First-principles data

1. AlTaO4 in C2/m, (001) surface: band alignment (HSE06, as a correction to r2SCAN) (remark: about 0.4 eV more on a face of like energy) HSE06 VBO for holes coming from cubic SiC 1.72 eV
2. Tb2GaAlO6 in P21/c, (010) surface plane, against: SiC: band alignment (HSE06, as a correction to r2SCAN) (remark: about 0.5 eV less on a face of like energy; 4f levels left out) HSE06 VBO for holes coming from cubic SiC 1.19 eV, minimum band offset relative to cubic SiC at the most stable surface (HSE06) 1.19 eV